Simulation summary

Calculations on scandium hafnium nitride (ScHf5N4) (#12) with DFT (r2SCAN) yield a crystal elongation from the Wulff construction of 1.01, an equilibrium morphology flatness of 1.033, a percentage of total facet area from the dominant form in the equilibrium morphology of 59 %, a Wulff-averaged surface energy of 1.77 J/m2, a formation energy of a 5 nm nanoparticle of -1.369 eV atom⁻¹ and an equilibrium morphology sphericity of 0.84.